compound  space group  functional  remark  result
manganese titanate-II  -  GW (G₀W₀@r2SCAN)  -  theoretical band gap 3.1 eV
Zn2SiSe4  I-42m  r2SCAN meta-GGA  -  field gradient Vzz (Se) 22.7 ×10²¹ V/m²; field gradient's asymmetry (Se) 0.86
copper manganese arsenide  Pnma  r2SCAN meta-GGA  -  elastic constant (C44) 27.1 GPa; elastic constant (C55) 45.6 GPa; elastic constant (C66) 23.8 GPa
Rb3DySc2Se6  C2/m  r2SCAN+rVV10  -  mean Bader charge (Rb) 0.78 e; mean Bader charge (Dy) 1.89 e; mean Bader charge (Sc) 1.83 e; mean Bader charge (Se) -1.32 e
CaLaAuSe3  Cmcm  r2SCAN+rVV10  -  bulk over shear modulus 2.70; longitudinal sound speed 3.42 km/s; transverse sound speed 1.70 km/s; mean sound speed 1.91 km/s; Debye temperature 193 K; minimum lattice thermal conductivity 0.44 W/(m K)
Ba8Pt3Au  R-3m  r2SCAN+rVV10  -  volume 45 Å³/atom
Na3Sn2TaSe6  C2/m  r2SCAN+SOC  -  valence spin splitting 0.00 meV; valence spin splitting coefficient α 0.00 eV Å; conduction spin splitting 0.00 meV; conduction spin splitting coefficient α 0.00 eV Å
Ag4Sn2Se5  R-3m  r2SCAN+rVV10  -  nearest neighbours (Ag–Se) 2.53 Å; nearest neighbours (Sn–Se) 2.92 Å
CrP3O9  P21/c  r2SCAN+U  -  mean Bader charge (Cr) 2.04 e; mean Bader charge (P) 3.89 e; mean Bader charge (O) -1.52 e
MgAlF5  P212121  r2SCAN meta-GGA  -  quadrupole coupling size (Al) 4.15 MHz; highest NQR line (Al) 1.12 MHz
TlCuF5  C2/c  r2SCAN meta-GGA  -  sizes of spin moments (with spin-orbit coupling, Cu) 0.77 μB
ScGa2AlS6  C2/c  r2SCAN meta-GGA  -  distance to the next valence band 0.34 eV
gallium oxide  Cmc21  r2SCAN meta-GGA  -  distance to the next valence band 0.00 eV
WMn2B4  Immm  r2SCAN meta-GGA  -  plasma frequency 4.60 eV; rms Fermi velocity 4.83 ×10⁵ m/s; resistivity times mean free path 11.9 ×10⁻¹⁶ Ω m²; lowest plasma frequency 4.21 eV; highest plasma frequency 4.83 eV; resistivity times mean free path along best axis 10.5 ×10⁻¹⁶ Ω m²
BaPdAuGa2  P4/nmm  r2SCAN meta-GGA  -  volume 22 Å³/atom
Ca2SnBiN  P4/mmm  r2SCAN meta-GGA  -  mean Bader charge (Ca) 1.42 e; mean Bader charge (Sn) 0.26 e; mean Bader charge (Bi) -1.35 e; mean Bader charge (N) -1.74 e
Y2Ru5SiB2  P4/mbm  r2SCAN meta-GGA  -  colour CIELAB (L*) 70; colour CIELAB (a*) 3; colour CIELAB (b*) -1; colour CIELAB (C*) 3
Sc2Ru3Al2  C2/m  r2SCAN meta-GGA  -  absorption of a small sphere in water (400 to 700 nm) 13 μm²/μm³; absorption of a small sphere in water (700 to 1350 nm) 3.6 μm²/μm³
Ca5Ga2Sb  I4/mcm  r2SCAN meta-GGA  metallic, and in good metals electrons carry most of the heat  bulk over shear modulus 1.45; longitudinal sound speed 4.55 km/s; transverse sound speed 2.72 km/s; mean sound speed 3.01 km/s; Debye temperature 291 K; minimum lattice thermal conductivity 0.59 W/(m K)
C26H34Cl4NOPPd  P1  r2SCAN+rVV10 shifted to the HSE06 gap  -  refractive index at long wavelengths 1.77; electronic permittivity 3.14; refractive index at 589 nm 1.82; birefringence at long wavelengths 0.140; birefringence at 589 nm 0.171; Abbe number 19
LiNdOSe  P4/nmm  r2SCAN meta-GGA  -  hole mass (in the ab plane) 0.68 m_e; hole mass (along c) 1.6 m_e
Ca2La4Sb3O2  I4/mmm  r2SCAN+rVV10  -  interband ε2 (3 eV) 11; interband ε2 (5 eV) 6.6
Ti2TaGe2  P4/mbm  r2SCAN meta-GGA  -  electrons per atom (filled shells, Ge 4p) 3.0; band centre from the Fermi level (filled shells, Ge 4p) -3.58 eV
La3HfBi5  P63/mcm  r2SCAN+rVV10  -  quadrupole coupling size (Hf) 1296 MHz; highest NQR line (Hf) 278 MHz
LaScCu2Ga2  P-3m1  r2SCAN meta-GGA  -  electrons per atom (filled shells, Cu 3d) 9.6; band centre from the Fermi level (filled shells, Cu 3d) -3.22 eV; electrons per atom (filled shells, Ga 4s) 1.3; band centre from the Fermi level (filled shells, Ga 4s) -6.36 eV; electrons per atom (filled shells, Ga 4p) 2.7; band centre from the Fermi level (filled shells, Ga 4p) -1.99 eV
Mn2RuSe4  C2/m  r2SCAN meta-GGA  -  states at the Fermi level per eV per atom of its element (Mn 3d) 0.19; states at the Fermi level per eV per atom of its element (Ru 4d) 0.57; states at the Fermi level per eV per atom of its element (Se 4p) 0.31
Bi2AsS2  C2/m  r2SCAN+rVV10  -  elastic constant (C11) 75.3 GPa; elastic constant (C12) 13.6 GPa; elastic constant (C13) 16.5 GPa; elastic constant (C22) 96.4 GPa; elastic constant (C23) 35.3 GPa; elastic constant (C33) 53.5 GPa
Ag14ZnSb  Amm2  r2SCAN meta-GGA  -  states at Fermi level with spin-orbit coupling 0.24 per eV per atom
Y3O  P6322  r2SCAN meta-GGA  -  log moment slope with log volume -0.22; hydrostatic bulk modulus 69.6 GPa
Ra2CeAg5S6  C2/m  r2SCAN meta-GGA  -  electron mass (at 3° from the normal to the bc plane) 1.2 m_e; electron mass (along b) 1.4 m_e; electron mass (at 3° from c) 2.1 m_e
C22H28Br2N4O2PtS2  P-1  r2SCAN+rVV10  -  nearest neighbours (Pt–S) 2.31 Å; nearest neighbours (H–Br) 2.38 Å
Cs2Sr2SbP  P4mm  HSE06 hybrid DFT  -  theoretical least direct gap 1.99 eV; theoretical band gap with spin-orbit coupling 1.86 eV; theoretical least direct gap with spin-orbit coupling 1.86 eV